Simulation summary

Task: estimate the GFN1-xTB (tight binding) result for AsIn₃P₂ (I4̄m2).
Answer: bulk modulus K 63 GPa

Q: What does PET-OMAD-S (machine-learned potential) give for Al₄CuRu (I422)?
A: The bulk modulus K is 98 GPa.

Q: What does DFT-PBE give for ordered PbS₀.₅Se₀.₂₅Te₀.₂₅ (P2/m)?
A: The bulk modulus K is 47 GPa.

Task: estimate the DFT-PBEsol result for ordered In₀.₂Ga₀.₆Al₀.₂As (Imm2).
Answer: bulk modulus K 67 GPa

Task: estimate the DFT-PBEsol result for ordered Cd₀.₇₅Hg₀.₂₅S₀.₂₅Se₀.₇₅ (R3m).
Answer: bulk modulus K 54 GPa

Task: estimate the DFT-PBEsol result for ordered NaBr₀.₂₅Cl₀.₇₅ (Pm3̄m).
Answer: bulk modulus K 25 GPa

Q: What does DFT-PBEsol give for CNNb₄ (P2₁/m)?
A: The bulk modulus K is 243 GPa.

Q: What does GFN1-xTB (tight binding) give for Ge₃Si₂Sn (P3m1)?
A: The bulk modulus K is 69 GPa.